Relaxed structures from a DFT study of Al on Hf's site near the interface of monoclinic HfO2(001) on amorphous SiO2

They can include metastable forms and reference structures, such as a clean host or a free molecule. Learned potentials proposed many of the starting structures, and made any amorphous part.

A periodic cell (AlHf49O178Si39, net moment 1 μB), relaxed in r2SCAN:
267
Lattice="11.4649 0 0 0.1224 11.5557 0 0 0 26.6217" pbc="T T T"
O 0.511 3.992 -0.001
O 0.923 6.575 0.005
O 10.475 1.779 0.056
O 5.962 4.24 0.132
O 3.429 11.202 0.091
O 7.911 8.874 0.161
O 2.972 8.19 0.363
O 2.778 2.208 0.505
O 0.701 9.187 0.477
O 7.405 0.251 0.641
O 9.616 5.255 0.567
Al 3.87 6.534 0.572
O 5.613 6.77 0.699
Hf 5.636 11.367 0.732
Hf 10.02 8.977 0.958
Hf 0.745 2.197 1.197
Hf 7.688 4.564 1.161
Hf 9.097 0.785 1.374
Hf 4.554 3.22 1.413
O 3.592 5.049 1.636
Hf 0.141 5.56 1.556
Hf 2.393 9.975 1.606
O 8.229 2.758 1.683
Hf 6.805 7.956 1.681
O 1.176 0.279 1.758
O 5.779 9.67 1.844
O 10.617 7.335 1.984
O 5.417 1.483 2.346
O 10.08 10.694 2.377
O 0.91 3.748 2.507
O 7.758 6.136 2.459
O 10.767 1.754 2.697
O 6.227 4.064 2.717
O 8.594 8.651 2.711
O 3.228 8.483 2.785
O 3.873 11.006 2.751
O 1.546 6.287 2.877
O 3.488 2.914 3.188
O 10.322 5.12 3.241
O 8.124 0.61 3.26
O 1.14 9.733 3.252
O 5.884 7.592 3.492
Hf 0.192 0.012 3.626
Hf 7.102 2.333 3.635
Hf 2.575 4.713 3.672
Hf 9.499 6.969 3.708
Hf 4.802 9.359 3.774
Hf 3.95 1.076 4.008
Hf 10.844 3.369 4.131
Hf 8.652 10.32 4.074
Hf 6.288 5.697 4.162
Hf 1.766 7.946 4.167
O 1.916 0.81 4.382
O 6.648 10.076 4.424
O 8.822 3.071 4.451
O 4.296 5.413 4.465
O 11.197 7.589 4.572
O 5.85 1.348 4.999
O 10.527 10.578 5.033
O 1.297 3.687 5.076
O 8.204 5.948 5.106
O 11.136 1.495 5.318
O 6.571 3.803 5.332
O 3.676 8.258 5.251
O 4.352 10.764 5.341
O 2.06 6.113 5.426
O 8.925 8.417 5.371
O 3.576 2.079 5.875
O 1.35 9.013 5.926
O 8.267 11.322 5.908
O 10.48 4.382 5.954
O 5.95 6.591 6.051
Hf 1.576 1.76 6.268
Hf 8.462 4.076 6.317
Hf 10.83 8.644 6.339
Hf 6.274 10.98 6.278
Hf 3.921 6.382 6.395
Hf 9.893 0.438 6.692
Hf 5.3 2.768 6.696
Hf 0.757 5.08 6.778
Hf 7.692 7.363 6.778
Hf 3.102 9.674 6.768
O 2.13 11.478 7.035
O 8.946 2.252 7.1
O 4.36 4.545 7.135
O 6.693 9.139 7.083
O 11.304 6.876 7.227
O 6.196 1.067 7.633
O 10.869 10.302 7.638
O 1.641 3.368 7.695
O 8.568 5.665 7.756
O 3.994 7.963 7.811
O 0.083 1.313 7.939
O 4.774 10.534 7.93
O 7 3.647 7.966
O 2.434 5.93 8.043
O 9.341 8.213 8.032
O 8.812 0.101 8.507
O 4.264 2.441 8.524
O 1.995 9.32 8.516
O 11.149 4.727 8.617
O 6.665 7.052 8.683
Hf 7.901 1.894 8.884
Hf 5.662 8.822 8.946
Hf 1.074 11.138 8.872
Hf 3.316 4.224 8.971
Hf 10.226 6.534 9.068
Hf 4.694 0.613 9.275
Hf 0.154 2.912 9.364
Hf 7.098 5.219 9.422
Hf 9.376 9.856 9.351
Hf 2.493 7.568 9.466
O 2.698 0.266 9.664
O 7.39 9.55 9.722
O 9.626 2.462 9.85
O 5.091 4.908 9.854
O 0.522 7.117 9.921
O 6.585 0.854 10.234
O 11.255 10.144 10.201
O 2.019 3.189 10.296
O 8.96 5.392 10.393
O 4.434 7.748 10.41
O 0.452 1.009 10.544
O 7.323 3.308 10.519
O 5.131 10.245 10.512
O 2.828 5.616 10.638
O 9.685 7.927 10.737
O 4.311 1.631 11.065
O 2.108 8.851 11.117
O 8.964 10.973 11.131
O 11.248 3.882 11.256
Hf 2.31 1.218 11.527
O 6.718 6.127 11.53
Hf 9.21 3.645 11.582
Hf 4.713 5.931 11.633
Hf 7.057 10.47 11.599
Hf 0.112 8.258 11.719
Hf 6.127 2.206 11.783
Hf 10.75 11.544 11.833
Hf 3.855 9.475 11.907
Hf 1.552 4.601 12.033
Hf 8.416 7.044 12.389
O 7.528 8.773 12.378
O 3.024 11.155 12.354
O 5.005 3.858 12.486
O 1.466 6.884 12.576
O 10.993 9.842 12.715
O 9.637 1.666 12.788
O 2.536 2.896 12.845
O 7.205 0.68 12.869
O 7.604 3.085 13.036
O 4.01 7.722 13.014
O 9.354 4.941 13.1
O 5.459 10.511 13.086
O 0.688 0.66 13.154
O 10.492 7.073 13.18
O 3.291 5.397 13.275
Si 3.994 3.104 13.543
O 4.773 1.596 13.607
Si 8.246 1.718 13.637
Si 2.72 6.889 13.597
O 0.479 4.783 13.663
Si 10.59 5.585 13.953
Si 5.032 0.049 14.243
O 1.599 9.824 14.269
O 8.11 6.957 14.379
Si 0.834 11.294 14.474
O 3.885 3.519 15.057
O 2.303 7.402 15.078
O 3.935 11.022 15.091
O 10.798 11.033 15.087
O 8.202 1.69 15.261
O 6.144 0.248 15.387
Si 1.603 8.794 15.538
O 10.418 5.385 15.559
O 8.948 9.155 15.607
O 1.537 0.422 15.714
Si 8.252 7.681 15.795
O 11.515 8.625 15.935
Si 10.365 9.782 16.037
Si 6.897 1.389 16.23
Si 2.906 11.121 16.316
O 5.998 2.739 16.433
O 6.786 7.824 16.439
Si 4.605 3.586 16.489
O 2.429 9.6 16.693
O 4.78 5.163 16.777
O 9.081 6.93 17.004
Si 10.292 5.866 17.1
O 3.532 2.972 17.519
O 3.424 0.318 17.582
O 0.212 6.559 17.576
O 10.318 10.302 17.553
O 7.233 0.785 17.693
O 4.595 7.716 17.686
Si 6.109 8.321 17.802
O 6.354 9.908 17.855
Si 4.241 6.148 17.951
O 2.668 5.984 18.185
O 10.038 4.723 18.271
Si 3.097 1.693 18.388
O 1.527 1.712 18.735
Si 7.066 11.085 18.709
Si 1.241 6.383 18.804
Si 10.107 10.586 19.117
O 6.688 7.724 19.211
O 5.06 5.653 19.255
O 8.5 10.69 19.373
O 10.764 0.39 19.493
O 1.365 7.75 19.638
O 4.019 1.74 19.697
Si 10.737 4.411 19.74
O 0.678 5.215 19.771
Si 0.41 1.486 19.894
O 5.976 11.381 19.864
O 11.049 2.859 20.028
O 10.782 9.403 20.009
Si 6.191 6.454 20.078
O 7.446 5.504 20.383
Si 0.779 8.93 20.548
O 1.855 10.153 20.487
Si 4.86 0.79 20.688
O 9.835 4.887 21.006
O 1.215 1.023 21.249
O 5.889 1.706 21.518
O 5.482 6.835 21.497
O 3.721 0.013 21.575
Si 8.361 5.026 21.626
Si 2.238 11.259 21.623
O 5.255 4.193 21.944
O 0.675 8.463 22.103
O 7.779 3.59 22.173
Si 6.272 3.005 22.371
Si 5.012 5.685 22.538
O 8.279 6.154 22.816
O 3.488 5.791 22.993
O 1.786 10.62 23.067
Si 0.887 9.296 23.48
O 6.056 2.5 23.907
O 5.924 5.793 23.878
O 10.896 9.709 24.039
Si 7.321 6.542 24.088
O 1.565 4.745 24.244
O 10.155 0.603 24.287
O 11.234 2.913 24.364
Si 3.104 5.137 24.435
O 7.058 8.104 24.358
O 8.338 10.302 24.484
O 3.621 1.278 24.655
O 3.959 3.79 24.745
O 10.546 5.383 24.744
O 1.573 8.413 24.652
Si 9.864 10.67 24.8
Si 4.781 2.428 24.876
Si 0.257 4.316 25.027
Si 11.091 1.546 25.162
Si 7.274 9.401 25.327
O 8.031 5.919 25.435
O 1.128 1.002 25.631
O 3.403 6.131 25.603
O 5.956 10.237 25.711
Si 9.62 6.157 25.805
Si 2.74 0.978 25.985
O 9.991 7.692 25.978
Si 1.513 8.014 26.231
O 5.266 2.001 26.395
O 10.001 10.724 26.422

A periodic cell (AlHf49O178Si39, charge +1), relaxed in r2SCAN:
267
Lattice="11.4649 0 0 0.1224 11.5557 0 0 0 26.6217" pbc="T T T"
O 10.474 1.816 0.048
O 0.528 4.047 0.011
O 0.978 6.683 0.025
O 7.971 8.902 0.146
O 3.455 11.272 0.097
O 2.953 8.596 0.22
O 5.79 4.355 0.275
Al 4.556 5.75 0.384
O 2.764 2.239 0.488
O 5.776 6.939 0.544
O 0.617 9.227 0.499
O 7.442 0.232 0.594
O 9.598 5.23 0.591
Hf 5.665 11.352 0.638
Hf 10.016 9.01 0.986
Hf 7.603 4.565 1.145
Hf 0.742 2.224 1.193
Hf 9.099 0.819 1.368
Hf 4.601 3.034 1.44
Hf 0.156 5.586 1.561
Hf 2.383 10.069 1.588
O 8.188 2.746 1.666
O 3.693 4.888 1.706
Hf 6.825 8.008 1.695
O 1.16 0.319 1.771
O 5.792 9.716 1.857
O 10.622 7.343 1.989
O 5.453 1.393 2.381
O 10.087 10.707 2.374
O 0.919 3.759 2.505
O 7.742 6.123 2.468
O 10.762 1.776 2.699
O 3.178 8.498 2.709
O 8.615 8.659 2.726
O 6.253 4.018 2.769
O 3.832 10.988 2.795
O 1.583 6.265 2.863
O 3.475 2.82 3.206
O 10.355 5.132 3.248
O 8.135 0.6 3.256
O 1.126 9.741 3.269
O 5.841 7.563 3.452
Hf 0.178 0.025 3.639
Hf 2.624 4.67 3.634
Hf 7.128 2.32 3.663
Hf 9.497 6.958 3.707
Hf 4.803 9.348 3.746
Hf 3.955 1.033 4.055
Hf 10.863 3.376 4.131
Hf 1.747 7.929 4.139
Hf 8.65 10.32 4.079
Hf 6.302 5.681 4.161
O 1.912 0.775 4.415
O 6.641 10.044 4.434
O 8.841 3.069 4.46
O 4.313 5.37 4.481
O 11.197 7.578 4.574
O 5.86 1.337 5.029
O 10.52 10.571 5.04
O 1.315 3.663 5.074
O 8.21 5.936 5.112
O 3.652 8.249 5.197
O 11.13 1.489 5.321
O 6.588 3.794 5.36
O 2.063 6.101 5.415
O 8.925 8.405 5.375
O 4.361 10.735 5.354
O 3.581 2.049 5.911
O 1.35 8.991 5.933
O 8.263 11.317 5.91
O 10.492 4.377 5.959
O 5.949 6.604 6.035
Hf 1.573 1.751 6.274
Hf 8.474 4.067 6.326
Hf 10.827 8.633 6.341
Hf 6.275 10.966 6.288
Hf 3.921 6.365 6.373
Hf 9.89 0.43 6.694
Hf 5.313 2.756 6.706
Hf 0.77 5.071 6.767
Hf 7.693 7.353 6.777
Hf 3.101 9.662 6.753
O 2.126 11.457 7.043
O 8.949 2.243 7.11
O 4.365 4.538 7.14
O 6.701 9.13 7.094
O 11.306 6.864 7.226
O 10.871 10.292 7.645
O 6.2 1.052 7.651
O 1.646 3.363 7.703
O 8.569 5.657 7.763
O 3.992 7.957 7.785
O 0.084 1.308 7.939
O 4.772 10.523 7.935
O 7.006 3.635 7.98
O 2.437 5.923 8.04
O 9.344 8.203 8.031
O 8.815 0.092 8.511
O 4.279 2.437 8.543
O 2.002 9.31 8.536
O 11.153 4.719 8.624
O 6.657 7.038 8.682
Hf 7.901 1.882 8.892
Hf 5.662 8.81 8.939
Hf 1.071 11.132 8.87
Hf 3.319 4.21 8.962
Hf 10.227 6.522 9.061
Hf 4.695 0.601 9.278
Hf 9.377 9.844 9.348
Hf 0.151 2.904 9.362
Hf 7.097 5.208 9.423
Hf 2.487 7.542 9.446
O 2.695 0.266 9.658
O 7.39 9.545 9.718
O 9.628 2.456 9.859
O 5.087 4.901 9.858
O 0.516 7.118 9.92
O 6.584 0.843 10.247
O 11.263 10.122 10.212
O 2.023 3.17 10.299
O 8.958 5.39 10.403
O 4.417 7.739 10.407
O 0.449 0.998 10.539
O 7.322 3.299 10.527
O 5.135 10.23 10.511
O 2.815 5.602 10.634
O 9.669 7.931 10.731
O 4.31 1.606 11.079
O 2.105 8.818 11.142
O 8.965 10.968 11.127
O 11.255 3.862 11.273
Hf 2.305 1.207 11.521
O 6.711 6.114 11.53
Hf 9.209 3.637 11.588
Hf 4.712 5.911 11.634
Hf 7.058 10.479 11.589
Hf 11.545 8.282 11.709
Hf 6.128 2.2 11.791
Hf 10.743 11.554 11.836
Hf 3.888 9.446 11.913
Hf 1.572 4.574 12.006
O 3.018 11.116 12.321
Hf 8.406 7.036 12.37
O 7.504 8.763 12.359
O 4.995 3.846 12.488
O 1.471 6.934 12.57
O 10.973 9.854 12.723
O 9.639 1.663 12.798
O 2.531 2.882 12.849
O 7.206 0.678 12.873
O 7.609 3.083 13.04
O 4.028 7.701 13.026
O 0.707 0.649 13.14
O 9.372 4.944 13.097
O 5.454 10.508 13.08
O 10.482 7.098 13.169
O 3.269 5.394 13.258
O 4.764 1.581 13.618
Si 8.247 1.714 13.648
Si 3.991 3.087 13.552
O 0.517 4.878 13.645
Si 2.727 6.887 13.608
Si 10.589 5.618 13.948
Si 5.035 0.036 14.255
O 1.595 9.816 14.261
O 8.097 6.954 14.359
Si 0.841 11.289 14.471
O 3.892 3.538 15.053
O 2.295 7.395 15.081
O 3.937 10.991 15.086
O 10.803 11.041 15.078
O 8.203 1.682 15.268
O 6.151 0.233 15.389
O 10.421 5.39 15.543
Si 1.591 8.79 15.537
O 8.941 9.155 15.56
O 1.551 0.42 15.7
Si 8.24 7.689 15.778
O 11.501 8.625 15.918
Si 10.35 9.784 16.016
Si 6.897 1.379 16.239
Si 2.909 11.11 16.315
O 5.994 2.727 16.425
O 6.776 7.836 16.423
Si 4.607 3.583 16.492
O 2.415 9.595 16.692
O 4.797 5.154 16.797
O 9.073 6.935 16.976
Si 10.284 5.872 17.087
O 3.524 2.962 17.504
O 10.276 10.296 17.53
O 3.435 0.31 17.571
O 0.2 6.569 17.564
O 7.227 0.777 17.699
O 4.589 7.708 17.677
Si 6.101 8.314 17.797
O 6.342 9.901 17.863
Si 4.229 6.143 17.955
O 10.024 4.723 18.244
O 2.652 5.974 18.151
Si 3.091 1.684 18.374
O 1.517 1.692 18.701
Si 7.055 11.078 18.716
Si 1.233 6.378 18.787
Si 10.09 10.575 19.099
O 6.681 7.704 19.201
O 5.015 5.664 19.284
O 8.488 10.679 19.378
O 10.755 0.375 19.466
O 1.372 7.741 19.623
O 4.004 1.739 19.689
Si 10.726 4.4 19.709
O 0.665 5.208 19.748
Si 0.398 1.476 19.859
O 5.967 11.385 19.869
O 11.036 2.847 19.982
O 10.774 9.385 19.971
Si 6.176 6.446 20.083
O 7.421 5.477 20.371
Si 0.772 8.926 20.517
O 1.841 10.154 20.462
Si 4.841 0.789 20.683
O 9.82 4.861 20.977
O 1.201 1.028 21.219
O 5.852 1.711 21.526
O 5.498 6.836 21.518
O 3.702 0.008 21.562
Si 8.35 4.995 21.601
Si 2.219 11.264 21.595
O 5.237 4.202 21.988
O 0.655 8.465 22.075
O 7.763 3.568 22.164
Si 6.254 2.999 22.382
Si 5.021 5.702 22.568
O 8.289 6.117 22.797
O 1.756 10.635 23.04
O 3.513 5.843 23.071
Si 0.857 9.314 23.438
O 6.055 2.488 23.921
O 5.937 5.807 23.909
O 10.867 9.719 24.008
Si 7.358 6.521 24.073
O 10.161 0.631 24.275
O 1.595 4.788 24.283
O 7.156 8.091 24.33
O 11.281 2.929 24.367
Si 3.134 5.153 24.493
O 8.337 10.339 24.471
O 3.553 1.325 24.593
O 1.525 8.434 24.626
O 4 3.803 24.8
O 10.564 5.392 24.758
Si 9.865 10.7 24.783
Si 4.775 2.394 24.881
Si 0.279 4.334 25.033
Si 11.098 1.562 25.159
Si 7.316 9.384 25.3
O 8.038 5.875 25.425
O 1.117 0.997 25.648
O 3.45 6.095 25.731
O 5.972 10.183 25.67
Si 9.611 6.113 25.83
Si 2.737 1.016 25.96
O 10.001 7.653 26.012
Si 1.521 8.139 26.221
O 5.229 1.847 26.371
O 10.018 10.741 26.405

A periodic cell (AlHf49O178Si39, charge +1), relaxed in r2SCAN:
267
Lattice="11.4649 0 0 0.1224 11.5557 0 0 0 26.6217" pbc="T T T"
O 0.514 4.009 0.001
O 10.469 1.778 0.078
O 7.956 8.839 0.132
O 3.405 11.192 0.06
O 6.093 4.141 0.238
O 2.916 8.198 0.366
O 2.774 2.209 0.503
O 9.623 5.24 0.539
O 0.672 9.204 0.483
O 7.428 0.225 0.634
Al 3.838 6.556 0.607
O 5.517 6.967 0.641
Hf 5.633 11.386 0.717
Hf 10.009 8.996 1.003
Hf 0.763 2.19 1.192
Hf 7.705 4.499 1.202
Hf 9.111 0.78 1.397
Hf 4.655 3.223 1.355
O 3.634 5.054 1.65
Hf 0.114 5.538 1.564
Hf 2.394 10.004 1.603
Hf 6.782 7.956 1.662
O 1.176 0.272 1.768
O 8.262 2.686 1.756
O 5.821 9.704 1.881
O 10.611 7.325 1.98
O 5.456 1.478 2.343
O 7.731 6.155 2.447
O 10.107 10.681 2.389
O 0.91 3.747 2.503
O 10.787 1.742 2.714
O 8.607 8.66 2.719
O 3.874 11.014 2.737
O 6.266 4.037 2.783
O 1.557 6.284 2.839
O 3.227 8.485 2.769
O 3.526 2.914 3.171
O 10.305 5.102 3.22
O 8.133 0.57 3.28
O 1.151 9.729 3.264
O 5.867 7.581 3.482
Hf 0.199 0.011 3.641
Hf 2.609 4.695 3.634
Hf 7.125 2.307 3.661
Hf 9.485 6.964 3.7
Hf 4.817 9.362 3.761
Hf 3.961 1.093 3.991
Hf 10.859 3.357 4.133
Hf 8.655 10.301 4.093
Hf 6.298 5.692 4.156
Hf 1.767 7.93 4.159
O 1.929 0.812 4.379
O 8.843 3.047 4.479
O 4.305 5.404 4.471
O 6.655 10.045 4.456
O 11.196 7.58 4.564
O 5.852 1.328 5.012
O 10.533 10.567 5.048
O 1.31 3.675 5.067
O 8.209 5.935 5.104
O 3.673 8.251 5.238
O 11.146 1.486 5.326
O 4.353 10.751 5.339
O 6.588 3.789 5.361
O 2.06 6.107 5.411
O 8.926 8.401 5.375
O 3.586 2.075 5.875
O 10.491 4.385 5.949
O 1.355 8.993 5.938
O 8.27 11.312 5.928
O 5.954 6.589 6.052
Hf 1.589 1.757 6.262
Hf 8.472 4.067 6.324
Hf 10.832 8.633 6.336
Hf 6.273 10.973 6.283
Hf 3.927 6.375 6.378
Hf 9.897 0.432 6.697
Hf 5.311 2.76 6.696
Hf 0.767 5.072 6.763
Hf 7.692 7.354 6.778
Hf 3.113 9.669 6.756
O 2.126 11.464 7.03
O 8.96 2.249 7.118
O 4.365 4.539 7.137
O 6.696 9.129 7.096
O 11.307 6.865 7.225
O 6.204 1.061 7.646
O 10.876 10.292 7.649
O 1.648 3.366 7.694
O 8.571 5.66 7.763
O 3.996 7.957 7.806
O 0.089 1.311 7.941
O 4.774 10.529 7.931
O 7.008 3.639 7.981
O 2.437 5.926 8.037
O 9.347 8.207 8.03
O 8.826 0.099 8.52
O 4.269 2.434 8.529
O 2.009 9.317 8.541
O 11.153 4.719 8.62
O 6.665 7.043 8.693
Hf 7.906 1.887 8.891
Hf 5.667 8.812 8.94
Hf 1.073 11.137 8.866
Hf 3.321 4.212 8.955
Hf 10.229 6.525 9.057
Hf 4.699 0.606 9.274
Hf 9.383 9.847 9.348
Hf 0.151 2.905 9.358
Hf 7.1 5.209 9.422
Hf 2.493 7.544 9.446
O 2.697 0.272 9.652
O 7.395 9.554 9.717
O 9.63 2.459 9.866
O 5.088 4.901 9.858
O 0.518 7.123 9.918
O 6.586 0.846 10.246
O 11.269 10.125 10.215
O 2.023 3.173 10.293
O 8.961 5.395 10.407
O 4.421 7.741 10.418
O 0.452 1.001 10.539
O 7.325 3.303 10.529
O 5.137 10.233 10.51
O 2.817 5.605 10.632
O 9.669 7.937 10.729
O 4.311 1.614 11.072
O 2.107 8.816 11.147
O 8.969 10.97 11.13
O 11.258 3.865 11.274
Hf 2.309 1.208 11.515
O 6.712 6.113 11.535
Hf 9.211 3.642 11.59
Hf 4.714 5.912 11.635
Hf 7.06 10.485 11.586
Hf 11.544 8.29 11.705
Hf 10.622 0.006 11.836
Hf 6.13 2.204 11.79
Hf 3.897 9.444 11.915
Hf 1.576 4.574 11.998
O 3.019 11.113 12.312
Hf 8.407 7.039 12.366
O 7.501 8.764 12.353
O 4.994 3.846 12.493
O 1.475 6.948 12.57
O 10.972 9.861 12.724
O 9.64 1.666 12.802
O 2.529 2.883 12.842
O 7.206 0.682 12.873
O 7.611 3.087 13.041
O 4.033 7.702 13.034
O 0.708 0.65 13.141
O 9.379 4.947 13.103
O 5.455 10.507 13.08
O 10.483 7.105 13.164
O 3.268 5.395 13.258
O 4.761 1.577 13.611
Si 3.988 3.082 13.551
O 0.527 4.899 13.64
Si 2.73 6.889 13.613
Si 8.246 1.718 13.65
Si 10.594 5.63 13.949
Si 5.032 0.036 14.255
O 1.594 9.818 14.262
O 8.103 6.963 14.356
Si 0.838 11.291 14.472
O 3.872 3.516 15.055
O 2.295 7.397 15.084
O 3.933 10.993 15.084
O 10.801 11.041 15.082
O 8.198 1.685 15.27
O 6.147 0.236 15.389
O 10.438 5.405 15.545
Si 1.59 8.793 15.538
O 8.938 9.159 15.577
O 1.548 0.424 15.701
Si 8.237 7.69 15.781
O 11.499 8.624 15.914
Si 10.351 9.785 16.024
Si 6.891 1.382 16.241
Si 2.906 11.114 16.315
O 5.987 2.73 16.423
O 6.77 7.826 16.42
Si 4.597 3.582 16.489
O 2.411 9.6 16.692
O 4.775 5.16 16.768
O 9.065 6.928 16.977
Si 10.284 5.878 17.092
O 3.526 2.97 17.517
O 10.293 10.294 17.539
O 3.436 0.317 17.568
O 0.186 6.591 17.583
O 7.22 0.776 17.7
O 4.58 7.709 17.667
Si 6.095 8.307 17.794
Si 4.215 6.144 17.936
O 6.353 9.892 17.856
O 2.638 5.982 18.143
O 10.031 4.72 18.241
Si 3.094 1.686 18.382
O 1.521 1.694 18.713
Si 7.056 11.071 18.714
Si 1.228 6.387 18.796
Si 10.097 10.576 19.107
O 6.663 7.693 19.201
O 5.006 5.646 19.254
O 8.493 10.679 19.375
O 10.759 0.379 19.477
O 1.38 7.745 19.64
O 4.013 1.732 19.692
Si 10.723 4.404 19.712
O 0.661 5.215 19.754
Si 0.402 1.48 19.87
O 5.962 11.363 19.864
O 11.039 2.852 19.991
O 10.781 9.389 19.986
Si 6.154 6.427 20.071
O 7.399 5.458 20.359
Si 0.779 8.93 20.534
O 1.848 10.159 20.478
Si 4.852 0.781 20.684
O 9.807 4.87 20.969
O 1.206 1.033 21.23
O 5.887 1.696 21.508
O 5.455 6.806 21.499
O 3.709 0.014 21.575
Si 8.336 5.006 21.595
Si 2.225 11.271 21.61
O 5.231 4.17 21.979
O 0.667 8.469 22.093
O 7.763 3.581 22.18
Si 6.261 2.983 22.379
Si 5.007 5.668 22.561
O 8.265 6.158 22.762
O 3.496 5.765 23.064
O 1.758 10.642 23.055
Si 0.871 9.315 23.458
O 6.039 2.459 23.909
O 5.932 5.8 23.887
Si 7.334 6.553 24.045
O 10.877 9.698 24.033
O 1.597 4.615 24.241
O 10.146 0.597 24.296
O 7.069 8.117 24.313
O 11.169 2.912 24.382
Si 3.106 5.08 24.484
O 8.328 10.315 24.484
O 3.537 1.327 24.595
O 1.566 8.448 24.642
O 10.59 5.407 24.718
Si 9.856 10.666 24.799
Si 4.776 2.377 24.888
O 4.038 3.81 24.895
Si 0.254 4.295 25.021
Si 11.069 1.541 25.178
Si 7.281 9.386 25.309
O 8.064 5.961 25.384
O 1.108 1.017 25.653
O 3.259 6.108 25.67
O 5.965 10.202 25.732
Si 9.634 6.139 25.784
Si 2.735 0.991 25.97
O 10.028 7.684 25.986
Si 1.473 8.052 26.209
O 5.197 1.814 26.374
O 9.998 10.711 26.424
O 0.841 6.612 26.576
